DFT results

[r2SCAN] C (Fd-3m), Sr on C's site (remark: this charge state isn't settled): distance from the Sr atom to its nearest neighbour, C (charge +2) = 1.93 Å, displacement of the Sr atom from the lattice site (charge +2) = 0.30 Å, distance from the Sr atom to its nearest neighbour, C (charge +1) = 1.99 Å, displacement of the Sr atom from the lattice site (charge +1) = 0.11 Å, distance from the Sr atom to its nearest neighbour, C (charge 0) = 1.90 Å, displacement of the Sr atom from the lattice site (charge 0) = 0.30 Å
[r2SCAN on r2SCAN+rVV10 geometries] a-Nb₂O₅, reaction Nb-O + H2O → Nb-OH + H-O of one molecule with one Nb-O bond, lowest-lying among such bonds considered (remark: barely checked against measurements; a learned potential made the glass; probably about 0.2 eV too low, to judge by coupled cluster on molecules; the search is unsure in glasses with a metal; the molecule may have easier ways to react; the attacked bond doesn't fully break): transition-state energy (relative to the free gas and the empty glass) = -0.14 eV
[harmonic transition-state theory on r2SCAN+rVV10//rev-vdW-DF2] the reaction Ta((CH3)3CN)* → Ta* + (CH3)3CN* on Al-terminated Al3Ta(110) (remark: the same calculation in rev-vdW-DF2 missed its lab check on barriers; the saddle has no imaginary mode on a rigid slab; a much lower path may exist; an earlier saddle may be higher): log10 of the forward rate constant in s⁻¹ (200 °C) = -4.2, log10 of the forward rate constant in s⁻¹ (300 °C) = -1.5, log10 of the forward rate constant in s⁻¹ (400 °C) = 0.4, log10 of the backward rate constant in s⁻¹ (300 °C, per site at unit coverages) = 6.2
[r2SCAN + Boltzmann transport] Ta3Be2 (P4/mbm) (remark: this method missed its lab check; the phonons aren't converged; the mean free path is too short for Boltzmann transport to be reliable): phonon-limited resistivity at 373 K (along a) = 49.1 μΩ cm, phonon-limited resistivity at 373 K (along c) = 27.8 μΩ cm, phonon-limited resistivity at 373 K (averaged over directions) = 39.1 μΩ cm
[PBEsol] RP-phase Sr₅Ti₄O₁₃, (001) film at +2% biaxial strain, space group Cmc21, the ideal Ruddlesden-Popper cell's axes a ≤ b (remark: not checked against measurements): lattice constant a = 3.964 Å, lattice constant b = 3.964 Å, lattice constant c = 35.280 Å, volume per formula unit = 277.12 Å³, mean bond angle at the anions that join octahedra = 170.9 degrees
[r2SCAN+rVV10//rev-vdW-DF2] loss of one H atom from adsorbed CH₃CH₂C(O)CCHC to the Mo(110) surface, leaving CH₃CHC(O)CCHC* and H* (remark: not checked against measurements): reaction energy (each species adsorbed separately) = -0.23 eV
[ωB97M-V//r2SCAN+rVV10] acetylacetone (enol) adsorbed on hydroxylated wurtzite ZnO(10-10), with 3.0 terminal OH, 3.0 bridging OH and 3.0 H2O per nm², adsorbed without dissociation, 0.75/nm² (remark: not checked against measurements; at best metastable, as a reacted form is lower in r2SCAN+rVV10): adsorption energy (negative if bound) = -0.71 eV
[ωB97M-V//ωB97X-D3(BJ)] reaction TaH₂F₂(g) → TaHF₂(g) + H(g) (remark: not checked against measurements; a ground state's spin is unsure): bond dissociation energy at 0 K = 3.09 eV
[r2SCAN-D4//ωB97X-D3(BJ)] the gas-phase dissociation Ir(O2CH)3 → Ir(O2CH)2 + O2CH (remark: not checked against measurements): bond dissociation energy at 0 K = 3.29 eV
[transition-state theory with Eckart tunneling on ωB97M-V//ωB97X-D3(BJ)] gas-phase ligand exchange Mo(CH2CHCH2)Cp(CO)2 + AlCl3 → Mo(CH2CHCH2)Cl(CO)2 + AlCpCl2 (remark: not checked against measurements; in ωB97M-V at 300 °C it's limited by the products' separation, so only an upper bound): log10 of the reaction probability per collision (100 °C, high-pressure limit) = -21.9, log10 of the reaction probability per collision (200 °C, high-pressure limit) = -16.9, log10 of the reaction probability per collision (300 °C, high-pressure limit) = -13.6, log10 of the reaction probability per collision (400 °C, high-pressure limit) = -11.3
[rev-vdW-DF2//r2SCAN+rVV10] bare bixbyite In2O3(111), reaction In* + Hhfac(g) → In(hfac)* + H* (on O) at a top In atom (originally bonded to 5 O), 1.78 nm² cell (remark: not checked against measurements; a state may be metastable): reaction energy of the ligand's uptake = -1.76 eV
[r2SCAN-D4//ωB97X-D3(BJ)] protolytic elimination of H₂ from SiH₂Cl₂ + HN(CH₃)₂ to form SiHCl₂N(CH₃)₂ in the gas phase: reaction enthalpy at 298 K = -70.6 kJ/mol
[PBEsol + Boltzmann transport with a constant mean free path] Cu₂As (P4/nmm), DFT-r2SCAN optimised crystal structure (remark: the same calculation in r2SCAN missed its lab check): ordinary weak-field Hall coefficient at 295 K (negative if electron-like) (field along a) = 0.291 ×10⁻¹⁰ m³/C, ordinary weak-field Hall coefficient at 295 K (negative if electron-like) (field along c) = 1.71 ×10⁻¹⁰ m³/C, ordinary weak-field Hall coefficient at 295 K (negative if electron-like) (averaged over directions) = 0.764 ×10⁻¹⁰ m³/C
[transition-state theory on optB88-vdW//r2SCAN+rVV10 (no better than guessing on published processes)] bare TiN(100) versus amorphous Si3N4 with 4.3 NH2 and 4.3 NH per nm², initial uptake of tricarbonyl(trimethylenemethane)ruthenium after the inhibitor 1-hexyne (100 Pa; a full layer wherever it stays), precursor at 10 Pa (remark: r2SCAN+rVV10 missed its lab check on sticking probabilities; first steps on ideal surfaces, not a film's selectivity; one patch of a glass that a learned potential made; the limits are for a further step that takes 1 s or no time; the slab has a lower form; this approach missed its lab check on selectivity; uptake on TiN(100) is rough): lower limit of log10 of the uptake rate on TiN(100) over that on Si3N4 (150 °C) = -27.0, lower limit of log10 of the uptake rate on TiN(100) over that on Si3N4 (250 °C) = -24.4, lower limit of log10 of the uptake rate on TiN(100) over that on Si3N4 (350 °C) = -22.5, upper limit of log10 of the uptake rate on TiN(100) over that on Si3N4 (150 °C) = -21.0, upper limit of log10 of the uptake rate on TiN(100) over that on Si3N4 (250 °C) = -15.9, upper limit of log10 of the uptake rate on TiN(100) over that on Si3N4 (350 °C) = -13.7
[r2SCAN+rVV10] noncentrosymmetric orthorhombic Pca2₁ polymorph of Hf₀.₅Zr₀.₅O₂, (111) film, +1% biaxial strain, Hf₁₆Zr₁₆O₆₄ SQS cell, homogeneous polarization switching via the tetragonal phase: mean travel of the anions relative to the cations = 0.556 Å, effective charge of an anion over its travel = -1.95 e
[r2SCAN+rVV10] H₂Se adsorbate on a clean NiSi(010) substrate, space group Pnma (No. 62, standard setting), b shortest, adsorbed without dissociation, 0.89/nm² (remark: the thin slab distorts; the surface is metastable, as it has a lower form; at best metastable, as a reacted form is lower in r2SCAN+rVV10): net Bader charge on the adsorbate = 0.10 e, work function change on adsorption = -0.45 eV
[r2SCAN+rVV10] silicon dangling bond with two Si neighbors and one O neighbor, near the interface between Si(001) and SiO₂, 1.2 Å into the Si from interface 1, total charge 0, reaction: Si-H + HF → Si-F + H2 (remark: one path at one site in one model; not checked against measurements): reverse barrier = 2.33 eV
[transition-state theory on r2SCAN-D4//PBE0-D3(BJ)] gas-phase reaction TiMe4 + NH3 → TiMe3(NH2) + CH4 (remark: not checked against measurements; the barrier from the reactants' complex may be much higher): log10 of the rate per molecule in s⁻¹ under 100 Pa of the co-reactant (200 °C) = -2.4, log10 of the rate per molecule in s⁻¹ under 100 Pa of the co-reactant (300 °C) = -1.4, log10 of the rate per molecule in s⁻¹ under 100 Pa of the co-reactant (400 °C) = -0.7
[B2GP-PLYP-D3(BJ)//ωB97X-D3(BJ)] gas-phase dissociation InMe(OSiMe3) → In(OSiMe3) + CH3 (remark: not checked against measurements): bond dissociation energy at 0 K = 0.45 eV
[HSE06] interstitial O near the interface of amorphous SiO2 on amorphous InGaZnO4, 1.1 Å into the amorphous InGaZnO4 from interface 2, bonded to 3 In at charge +2, bonded to 1 Ga + 2 Zn at charge -2, Fermi level at the VBM of amorphous InGaZnO4, against O2 molecules (remark: one site in one model; not converged with the cell's size; not checked against measurements): formation energy (charge -2) = 4.65 eV
[rev-vdW-DF2 in Quantum ESPRESSO on VASP's geometries] parallel bilayer of H-MoTe2 midway between AbA BcB and AbA CaC stacking, site order: bottom to top, uppercase = anion (remark: not checked against measurements; sensitive to the choice of valence shells): energy relative to AbA BcB stacking = 18.51 meV per unit cell
[r2SCAN ΔSCF on r2SCAN+rVV10 geometries] (1̄11)-oriented monoclinic HfO₂ after surface hydroxylation (2.3 × 10¹⁴ terminal and 2.3 × 10¹⁴ bridging OH groups/cm²), C atom (bonded to 2 C and N) of intact adsorbed aniline, adsorbed at a surface density of 0.76 × 10¹⁴ per cm² (remark: not checked against measurements): core-level C 1s binding-energy shift (relative to C bonded to N and 2 C in gaseous aniline) = -0.25 eV, initial-state part of the C 1s shift (relative to C bonded to N and 2 C in gaseous aniline) = 0.89 eV, final-state (screening) part of the C 1s shift (relative to C bonded to N and 2 C in gaseous aniline) = -1.14 eV
[LAK on r2SCAN geometries] amorphous multicomponent oxide with In, Ga and Zn cations in a mole ratio of 1:4:1, In atom (neighbours O at 2.09, 2.13, 2.15, 2.20 and 2.28 Å; nearest metal Zn at 3.10 Å; 7.05 Å from the defect) at an O vacancy holding one H (charge 0; as H on metal; the missing O was bonded to 1 In and 3 Ga; nearest metals Ga at 1.8 Å, Ga at 2.0 Å, Ga at 2.4 Å, In at 2.5 Å and Ga at 3.3 Å) (remark: a learned potential made the glass; this form is never the stable one in HSE06): net s spin on the atom (in its PAW sphere) = 0.005 electrons, net p spin on the atom (in its PAW sphere) = 0.003 electrons, net d spin on the atom (in its PAW sphere) = 0.000 electrons
[r2SCAN+rVV10] a-Si₃N₄, reaction Si-N + H2 → Si-H + H-N of one molecule with one Si-N bond, at the barrier top, for one 1.79 Å bond chosen for a low TS, joining the attacked Si (4 N neighbours) and the leaving N (3 Si neighbours, at 108° and 123° to the bond) (remark: a learned potential made the glass; other bonds change too): Bader charge of the attacked Si = 3.01 e, Bader charge of the leaving N = -2.12 e, Bader charge of the molecule's attacking H = -0.48 e, Bader charge of the transferred H = 0.31 e